Calculated properties

MoBr adsorbed on Mo/N-terminated β-Mo2N(001) by rev-vdW-DF2 -> shortest bond from adsorbate Mo to surface Mo 2.56 Å, Mo-Br bond length within the adsorbate 2.42 Å